| compound | space group | system | functional | remark | E_ads per F atom (vs. ½ F2, negative = exothermic, ZPE excluded) [eV] |
|---|---|---|---|---|---|
| Ag | Fm-3m | free-standing 0.71 nm thick (111) film, 3 atomic layers, with 6.9 F atoms/nm² adsorbed in an ordered layer on the top face | RPBE on rescaled r²SCAN geometries | not checked against measurements | -2.21 |